Calculated properties

Q: What does r2SCAN + T-matrix and Boltzmann transport give for a Cu-for-C substitution in zinc-blende silicon carbide (defect charge +2, spin moment 1 μ_B, phonon-electron scattering not included) (remark: this method missed its lab check on dopants that give free carriers; the defect's scattering is probably a little low; leaves out scattering by the defect's spin or reorientation; may not be converged in the phonon mesh; rough, as it's largely extrapolated to long waves; rough, as its electronic state depends on the k-points)?
A: The lattice thermal conductivity κ_L (300 K, 1e21 defects/cm³) is 41.6 W m⁻¹ K⁻¹.

Task: estimate the PBEsol (partly with r2SCAN force constants) + T-matrix and Boltzmann transport result for a Ce-for-Zn substitution in indium gallium zinc oxide (R3m) (ordered structure, charge state +2, phonon-carrier scattering neglected, defect concentration 1×10²⁰ cm⁻³, directionally averaged) (remark: the same calculation in r2SCAN missed its lab check on dopants that give free carriers; the defect's scattering is probably a little low; the real, disordered material conducts heat much less well).
Answer: κ_lat at 300 K with the defect modeled as a pure force-constant perturbation 15.1 W m⁻¹ K⁻¹

Task: estimate the HSE06 (partly with r2SCAN force constants) + T-matrix and Boltzmann transport result for Mg at an interstitial site in zinc-blende aluminium phosphide (F-43m) (charge state +2, free-carrier scattering neglected, defect concentration 1 × 10²⁰ cm⁻³) (remark: the same calculation in r2SCAN missed its lab check on dopants that give free carriers; the defect's scattering is probably a little low).
Answer: 300 K lattice thermal conductivity with phonon MFPs boundary-limited to 20 nm 10.3 W m⁻¹ K⁻¹, 300 K lattice thermal conductivity with phonon MFPs boundary-limited to 100 nm 21.3 W m⁻¹ K⁻¹ and 300 K lattice thermal conductivity with phonon MFPs boundary-limited to 1000 nm 41.1 W m⁻¹ K⁻¹

Task: estimate the PBEsol (partly with r2SCAN force constants) + T-matrix and Boltzmann transport result for interstitial Co in zinc-blende BP (F-43m) (charge +1, 2 unpaired electrons, no free-carrier scattering, 1e20 defects/cm³) (remark: the same calculation in r2SCAN missed its lab check on dopants that give free carriers; leaves out scattering by the defect's spin or reorientation; from a small supercell, whose images affect the defect strongly).
Answer: 300 K lattice thermal conductivity with phonon MFPs boundary-limited to 20 nm 26.8 W m⁻¹ K⁻¹, 300 K lattice thermal conductivity with phonon MFPs boundary-limited to 100 nm 59.7 W m⁻¹ K⁻¹ and 300 K lattice thermal conductivity with phonon MFPs boundary-limited to 1000 nm 102 W m⁻¹ K⁻¹

Q: What does r2SCAN + T-matrix and Boltzmann transport give for Si at an interstitial site in c-boron arsenide (neutral charge state) (remark: this method missed its lab check; rough, as it's largely extrapolated to long waves; its structure depends on the supercell's size)?
A: The lattice thermal conductivity κ_L (300 K, 1e21 defects/cm³) is 22.3 W m⁻¹ K⁻¹.

Task: estimate the HSE06 (partly with r2SCAN force constants) + T-matrix and Boltzmann transport result for N at an interstitial site in sapphire (aluminum oxide) (q = +3, defect density 1×10²⁰ cm⁻³, without phonon-carrier scattering, orientational average) (remark: the same calculation in r2SCAN missed its lab check on dopants that give free carriers; the defect's scattering is probably a little low).
Answer: 300 K lattice thermal conductivity with phonon MFPs boundary-limited to 20 nm 9.62 W m⁻¹ K⁻¹, 300 K lattice thermal conductivity with phonon MFPs boundary-limited to 100 nm 14.8 W m⁻¹ K⁻¹ and 300 K lattice thermal conductivity with phonon MFPs boundary-limited to 1000 nm 21.9 W m⁻¹ K⁻¹

Q: What does HSE06 (partly with r2SCAN force constants) + T-matrix and Boltzmann transport give for substitutional Te in diamond-cubic germanium (defect charge +1, spin moment 1 μ_B, phonon-electron scattering not included) (remark: the same calculation in r2SCAN missed its lab check on dopants that give free carriers; leaves out scattering by the defect's spin or reorientation; from a small supercell, whose images affect the defect strongly)?
A: The lattice contribution to the thermal conductivity at 300 K with 1 × 10¹⁷ defects per cm³ is 66.4 W m⁻¹ K⁻¹, the lattice thermal conductivity κ_L (300 K, 1e18 defects/cm³) is 65.7 W m⁻¹ K⁻¹, the lattice thermal conductivity at 300 K for a defect concentration of 1 × 10¹⁹ cm⁻³ is 60.0 W m⁻¹ K⁻¹, the κ_L at 300 K with 1 × 10²⁰ defects/cm³ is 40.3 W m⁻¹ K⁻¹ and the lattice thermal conductivity κ_L (300 K, 1e21 defects/cm³) is 16.5 W m⁻¹ K⁻¹.

Q: What does r2SCAN + T-matrix and Boltzmann transport give for substitutional Ir in silicon-I (charge state -1, free-carrier scattering neglected, defect concentration 1 × 10²⁰ cm⁻³) (remark: this method missed its lab check on dopants that give free carriers; rough, as its electronic state depends on the k-points)?
A: The 300 K lattice thermal conductivity with phonon MFPs boundary-limited to 20 nm is 11.8 W m⁻¹ K⁻¹, the 300 K lattice thermal conductivity with phonon MFPs boundary-limited to 100 nm is 19.8 W m⁻¹ K⁻¹ and the 300 K lattice thermal conductivity with phonon MFPs boundary-limited to 1000 nm is 25.2 W m⁻¹ K⁻¹.

Task: estimate the r2SCAN + T-matrix and Boltzmann transport result for As at an interstitial site in zincite (zinc(II) oxide) (q = +3, defect density 1×10²⁰ cm⁻³, without phonon-carrier scattering, orientational average) (remark: this method missed its lab check on dopants that give free carriers; the defect's scattering is probably a little low; its structure depends on the supercell's size).
Answer: 300 K lattice thermal conductivity with phonon MFPs boundary-limited to 20 nm 6.94 W m⁻¹ K⁻¹, 300 K lattice thermal conductivity with phonon MFPs boundary-limited to 100 nm 10.6 W m⁻¹ K⁻¹ and 300 K lattice thermal conductivity with phonon MFPs boundary-limited to 1000 nm 15.0 W m⁻¹ K⁻¹

Task: estimate the HSE06 (partly with r2SCAN force constants) + T-matrix and Boltzmann transport result for a Pt-for-Al substitution in w-aluminum nitride (q = +1, S = 2/2, without phonon–carrier scattering, orientational average) (remark: the same calculation in r2SCAN missed its lab check on dopants that give free carriers; the defect's scattering is probably a little low; leaves out scattering by the defect's spin or reorientation).
Answer: lattice contribution to the thermal conductivity at 300 K with 1 × 10¹⁷ defects per cm³ 336 W m⁻¹ K⁻¹, lattice thermal conductivity κ_L (300 K, 1e18 defects/cm³) 315 W m⁻¹ K⁻¹, lattice thermal conductivity at 300 K for a defect concentration of 1 × 10¹⁹ cm⁻³ 242 W m⁻¹ K⁻¹, κ_L at 300 K with 1 × 10²⁰ defects/cm³ 104 W m⁻¹ K⁻¹ and lattice thermal conductivity κ_L (300 K, 1e21 defects/cm³) 23.9 W m⁻¹ K⁻¹

Q: What does r2SCAN + T-matrix and Boltzmann transport give for a H-for-Te substitution in sphalerite zinc telluride (charge state +1, off-site H (interstitial–vacancy-like), free-carrier scattering neglected, defect concentration 1×10²⁰ cm⁻³) (remark: this method missed its lab check on dopants that give free carriers)?
A: The LTC at 300 K with the defect modelled solely by its mass difference ΔM is 14.4 W m⁻¹ K⁻¹.

Task: estimate the PBEsol (partly with r2SCAN force constants) + T-matrix and Boltzmann transport result for Pb on Si's site in beta-Si3N4 (P63/m) (neutral, 1e20 defects/cm³, averaged over directions) (remark: the same calculation in r2SCAN missed its lab check; this method makes the pure crystal's conductivity far too high).
Answer: 300 K lattice thermal conductivity with phonon MFPs boundary-limited to 20 nm 15.4 W m⁻¹ K⁻¹, 300 K lattice thermal conductivity with phonon MFPs boundary-limited to 100 nm 25.7 W m⁻¹ K⁻¹ and 300 K lattice thermal conductivity with phonon MFPs boundary-limited to 1000 nm 34.1 W m⁻¹ K⁻¹

Task: estimate the PBEsol (partly with r2SCAN force constants) + T-matrix and Boltzmann transport result for a Sb-for-Zn substitution in zinc-blende ZnSe (charge state +1, free-carrier scattering neglected, defect concentration 1 × 10²⁰ cm⁻³) (remark: the same calculation in r2SCAN missed its lab check on dopants that give free carriers; the defect's scattering is probably a little low; from a small supercell, whose images affect the defect strongly).
Answer: κ_lat at 300 K with the defect modeled as a pure force-constant perturbation 9.76 W m⁻¹ K⁻¹

Q: What does r2SCAN + T-matrix and Boltzmann transport give for a W-for-Ga substitution in zinc-blende gallium antimonide (F-43m) (1 × 10^20 defects per cm^3, each with charge +1 and 2 unpaired electrons, no phonon scattering by free carriers) (remark: this method missed its lab check on dopants that give free carriers; leaves out scattering by the defect's spin or reorientation)?
A: The LTC at 300 K with the defect modelled solely by its mass difference ΔM is 21.5 W m⁻¹ K⁻¹.

Task: estimate the PBEsol (partly with r2SCAN force constants) + T-matrix and Boltzmann transport result for substitutional Be in cubic diamond (carbon) (1 × 10^20 defects per cm^3, each with charge +1 and 3 unpaired electrons, no phonon scattering by free carriers) (remark: the same calculation in r2SCAN missed its lab check on dopants that give free carriers; leaves out scattering by the defect's spin or reorientation; from a small supercell, whose images affect the defect strongly).
Answer: 300 K lattice thermal conductivity with phonon MFPs boundary-limited to 20 nm 65.0 W m⁻¹ K⁻¹, 300 K lattice thermal conductivity with phonon MFPs boundary-limited to 100 nm 185 W m⁻¹ K⁻¹ and 300 K lattice thermal conductivity with phonon MFPs boundary-limited to 1000 nm 439 W m⁻¹ K⁻¹

Q: What does HSE06 (partly with r2SCAN force constants) + T-matrix and Boltzmann transport give for Co on Ga's site in wurtzite GaN (P63mc) (charge +2, no free-carrier scattering, 1e20 defects/cm³, averaged over directions) (remark: the same calculation in r2SCAN missed its lab check on dopants that give free carriers; the change in the bonds probably reaches beyond the atoms calculated; from a small supercell, whose images affect the defect strongly)?
A: The LTC at 300 K with the defect modelled solely by its mass difference ΔM is 227 W m⁻¹ K⁻¹.